B solute at the bcc W Σ3 (110) twist boundary, interstitial occupancy, solute areal density of 2.35×10¹⁴ cm⁻² / LAK + Landauer transport (remark: the same calculation in r2SCAN missed its lab check on pure metals' clean boundaries; the functionals differ widely on the added resistance; may not be converged) / specific resistance added to the clean boundary's -0.45 fΩ m² / specific resistance 1.62 fΩ m² / mean electron reflection probability 53.1 % / Landauer conductance per area 0.3279 ×10¹⁵ S/m²